Compound; System; Theory; Remark; Result
AlHF adsorbed on Al-terminated Ni2Al3(10-11); -; rev-vdW-DF2; -; "shortest aluminum-aluminum bond from adsorbate to surface 2.68 Å; closest H(ads)–Al(surf) contact 1.73 Å; Al-F bond length of the adsorbed species 1.68 Å; Al-H bond length of the adsorbed species 1.76 Å"
Al(CH3)2Cl adsorbed on Al-terminated RuAl(100) precovered with 5.6 Cl per nm²; 1.07 nm² cell; rev-vdW-DF2; the search may have missed a lower arrangement of the layer; "shortest aluminum-aluminum bond from adsorbate to surface 2.50 Å; closest Al(ads)–Ru(surf) contact 2.64 Å; closest C(ads)–Al(surf) contact 2.19 Å; closest Cl(ads)–Al(surf) contact 2.47 Å; d_max(Al-C) within the adsorbate 2.09 Å; Al-Cl bond length of the adsorbed species 2.24 Å"